crystal	symmetry	experimental value	functional	enthalpy of formation [eV per atom]
hexagonal NaO	P6̄2m, #189	formation enthalpy = -513.2 kJ/mol for Na2O2, or -1.33 eV/atom (hexagonal, 298 K)	GGA-PBE	-1.21